Calculated properties

amorphous HfO2 with 6.7 OH per nm², reaction Hf(NEtMe)4 → HfC12H32N4(H)* (in which the surface's O-H bond parts, with what it took from the surface in brackets; Hf(NEtMe)4 = tetrakis(ethylmethylamido)hafnium) at a full inhibitor layer of trimethoxy(propyl)silane (bound by Si(nPr)(OMe)3 + H* → SiC5H13O2* + CH4O; 2.5 per nm²), 1.19 nm² cell, gas at 10 Pa | transition-state theory on HSE06-D3(BJ)//r²SCAN+rVV10 (remark: not checked against measurements; an unconfirmed saddle; one patch of a glass that a learned potential made; with estimated vibrations) | activation energy of the reaction from the adsorbed state, from the local Arrhenius slope at 250 °C 2.27 eV | base-10 logarithm of the unimolecular rate constant from the adsorbed state in s⁻¹ at 250 °C -12.5 | log₁₀ of the forward reaction rate per surface site (s⁻¹) at 250 °C, back reaction ignored -22.3
dried amorphous SiO2, with strained, exposed Si and 1.4 free OH per nm², reaction O-H* + HfCl4 → O-HfCl3* + HCl at a full inhibitor layer of butanethiol (bound by BuSH → C4H9S* + H*; 0.7 per nm²), 1.45 nm² cell, gas at 10 Pa | transition-state theory on optB88-vdW//r²SCAN+rVV10 (remark: not checked against measurements; one patch of a glass that a learned potential made; the slab has a lower form; with estimated vibrations) | activation energy of the reaction from the adsorbed state, from the local Arrhenius slope at 250 °C 0.72 eV | base-10 logarithm of the unimolecular rate constant from the adsorbed state in s⁻¹ at 250 °C 6.2 | log10 of the backward rate constant (s⁻¹) at 250 °C 11.8 | log10 of the reaction probability per impingement at T = 250 °C -1.3
amorphous Si$_3$N$_4$ with 4.3×10¹⁴ cm⁻² NH$_2$ and 4.3×10¹⁴ cm⁻² NH, reaction N-H* + HfCl4 → N-HfCl3* + HCl at a full inhibitor layer of hexafluoroacetylacetone (enol) (bound by Hhfac + NH2* → C5HO2F6* + NH3; 1.7 per nm²), less one molecule per cell,, 1.16 nm² cell, gas at 10 Pa | transition-state theory on HSE06-D3(BJ)//r²SCAN+rVV10 (remark: not checked against measurements; an unconfirmed saddle; its edge-sharing tetrahedra may be unusually reactive; one patch of a glass that a learned potential made; the slab has a lower form; with estimated vibrations) | activation energy of the reaction from the adsorbed state, from the local Arrhenius slope at 250 °C 1.30 eV | base-10 logarithm of the unimolecular rate constant from the adsorbed state in s⁻¹ at 250 °C 0.6 | log10 of the reaction probability per impingement at T = 250 °C 0.0
pristine TiN(100), reaction [C4H9S]* + MoOF4 → F* + [C4H9S]MoOF3* at a full inhibitor layer of butanethiol (bound by BuSH → C4H9S* + ½ H2; 5.6 per nm²), 1.78 nm² cell, gas at 10 Pa | transition-state theory on rev-vdW-DF2//r²SCAN+rVV10 (remark: not checked against measurements; from a constrained structure, not a true saddle; its electronic state is in doubt; the adsorbed precursor is ionized, so this holds only at about one per cell; the reference layer relaxed to a lower form; the top may be a constrained point on the way into the layer; with estimated vibrations) | activation energy of the reaction from the adsorbed state, from the local Arrhenius slope at 400 °C 1.53 eV | base-10 logarithm of the unimolecular rate constant from the adsorbed state in s⁻¹ at 400 °C 0.7 | log₁₀ of the forward reaction rate per surface site (s⁻¹) at 400 °C, back reaction ignored -7.8
bare Ru(0001), reaction thiophene → C4H3S* + H* (by C-H scission), 1.01 nm² cell, gas at 10 Pa | transition-state theory on r²SCAN+rVV10 (remark: this method missed its lab check on sticking probabilities; with estimated vibrations) | activation energy of the reaction from the adsorbed state, from the local Arrhenius slope at 250 °C 0.74 eV | log10 of the prefactor of the reaction from the adsorbed state in s⁻¹ at 250 °C 13.5 | base-10 logarithm of the unimolecular rate constant from the adsorbed state in s⁻¹ at 250 °C 6.4 | log10 of the backward rate constant (s⁻¹) at 250 °C 7.7 | log10 of the reaction probability per impingement at T = 250 °C 0.0
bare Cu(111), reaction SiMe3Cl → SiMe3* + Cl* (SiMe3Cl = chlorotrimethylsilane), 0.88 nm² cell, gas at 10 Pa | transition-state theory on rev-vdW-DF2//r²SCAN+rVV10 (remark: this method missed its lab check on sticking probabilities) | activation energy of the reaction from the adsorbed state, from the local Arrhenius slope at 250 °C 1.00 eV | base-10 logarithm of the unimolecular rate constant from the adsorbed state in s⁻¹ at 250 °C 2.5 | log10 of the backward rate constant (s⁻¹) at 250 °C 1.5 | log₁₀ of the forward reaction rate per surface site (s⁻¹) at 250 °C, back reaction ignored -5.6
bare Mo(110), reaction BuSH → C4H9S* + H* (BuSH = butanethiol), 1.12 nm² cell, gas at 10 Pa | transition-state theory on optB88-vdW//r²SCAN+rVV10 (remark: r2SCAN+rVV10 missed its lab check on sticking probabilities; with estimated vibrations) | activation energy of the reaction from the adsorbed state, from the local Arrhenius slope at 250 °C 0.15 eV | base-10 logarithm of the unimolecular rate constant from the adsorbed state in s⁻¹ at 250 °C 10.9 | log10 of the backward rate constant (s⁻¹) at 250 °C -4.7 | log10 of the reaction probability per impingement at T = 250 °C 0.0
amorphous Al$_2$O$_3$ with 7.2 OH/nm², reaction O-H* + MoCl5 → O-MoCl4* + HCl at a full inhibitor layer of pyrrole (bound by pyrrole + OH* → C4H4N* + H2O; 2.7 per nm²), 1.11 nm² cell, gas at 10 Pa | transition-state theory on optB88-vdW//r²SCAN+rVV10 (remark: not checked against measurements; from a constrained structure, not a true saddle; one patch of a glass that a learned potential made; the slab has a lower form; the true top may be higher; with estimated vibrations) | activation energy of the reaction from the adsorbed state, from the local Arrhenius slope at 400 °C 0.38 eV | base-10 logarithm of the unimolecular rate constant from the adsorbed state in s⁻¹ at 400 °C 10.4 | log10 of the reaction probability per impingement at T = 400 °C 0.0
bare W(110), reaction [C5H7O2]* + HfCp2Me2 → Me* + [C5H7O2]Hf(C5H5)2Me* (HfCp2Me2 = bis(cyclopentadienyl)dimethylhafnium) at a full inhibitor layer of acetylacetone (enol) (bound by Hacac → C5H7O2* + ½ H2; 2.7 per nm²), 1.48 nm² cell, gas at 10 Pa | transition-state theory on r²SCAN+rVV10 (remark: not checked against measurements; an unconfirmed saddle; with estimated vibrations) | activation energy of the reaction from the adsorbed state, from the local Arrhenius slope at 250 °C 2.18 eV | log10 of the prefactor of the reaction from the adsorbed state in s⁻¹ at 250 °C 10.0 | base-10 logarithm of the unimolecular rate constant from the adsorbed state in s⁻¹ at 250 °C -11.0 | log10 of the backward rate constant (s⁻¹) at 250 °C -3.3 | log10 of the reaction probability per impingement at T = 250 °C -23.3